DFT results

DFT-HSE06 run on MgPbTi2O6 (Pmm2) finished: density = 5.390 g/cm³, mean distance to the nearest neighbour = 1.917 Å, lattice constant a = 3.751 Å, lattice constant b = 7.519 Å, mean distance from the Mg site to its 8 nearest neighbours = 2.511 Å
DFT-r2SCAN run on Ti4TaAg3Al2 (P4mm) finished: density = 7.524 g/cm³, mean distance to the nearest neighbour = 2.812 Å, lattice constant a = 2.829 Å, lattice constant c = 20.69 Å, mean distance from the Ag site to its first shell of neighbours = 2.923 Å
DFT-PBEsol run on GaAl3As4 (I-42m) finished: density = 4.085 g/cm³, mean distance to the nearest neighbour = 2.458 Å, lattice constant a = 5.678 Å, lattice constant c = 11.36 Å, mean distance from the As site to its 4 nearest neighbours = 2.459 Å
DFT-r2SCAN run on TiTa2Mn (P4/mmm) finished: density = 12.22 g/cm³, mean distance to the nearest neighbour = 2.693 Å, lattice constant a = 3.067 Å, lattice constant c = 6.715 Å, mean distance from the Mn site to its 8 nearest neighbours = 2.640 Å
r2SCAN+D3(BJ) run on SnSSe (P3m1) finished: density = 5.166 g/cm³, mean distance to the nearest neighbour = 2.636 Å, lattice constant a = 3.742 Å, lattice constant c = 18.27 Å, mean distance from the Sn site to its 6 nearest neighbours = 2.641 Å
DFT-r2SCAN run on Rb2SrSnPbSe4 (Cm) finished: density = 4.849 g/cm³, mean distance to the nearest neighbour = 2.927 Å, lattice constant a = 18.46 Å, lattice constant b = 4.289 Å, lattice constant c = 8.837 Å, β of the conventional cell = 118.2 °
r2SCAN+D3(BJ) run on SiSbH (P3m1) finished: density = 3.609 g/cm³, mean distance to the nearest neighbour = 1.853 Å, lattice constant a = 3.985 Å, mean distance from the Sb site to its 3 nearest neighbours = 2.585 Å
DFT-r2SCAN run on Ta3W4Ru (Pmm2) finished: density = 17.25 g/cm³, mean distance to the nearest neighbour = 2.614 Å, lattice constant a = 5.086 Å, lattice constant b = 5.119 Å, lattice constant c = 5.100 Å, mean distance from the Ru site to its 14 nearest neighbours = 2.969 Å